Formula & Symmetry & Functional & Result \\
\hline
CuYGeS$_{3}$ & P2$_{1}$/m, #11 & LDA & electron band mass 0.99 mₑ \\
LaZrN2 & R-3m & PET-MAD-S 1.6 (machine-learned potential) & B$_{0}$ 165 GPa \\
Al$_{3}$InPSb$_{3}$ & R3m, #160 & LDA & formation energy from the elements -0.19 eV atom⁻¹ \\
K2NaTa3O9 & P-3m1 & GGA-PBEsol & c$_{33}$ 327.4 GPa; c$_{44}$ 156.9 GPa; Poisson's ratio (Voigt–Reuss–Hill average) 0.248; longitudinal acoustic velocity (polycrystalline average) 7.306 km s⁻¹; transverse wave speed c$_{T}$ in a polycrystalline solid 4.229 km s⁻¹; Debye characteristic temperature from elastic data 601.0 K \\